Calculated properties

compound; space group; method; result
Al4NP2As; P3m1; mBEEF; computed bandgap 0.37 eV
Zn2AgLaSi; Imm2; mBEEF; density of states within about 0.2 eV of the Fermi energy 0.359 states/eV per atom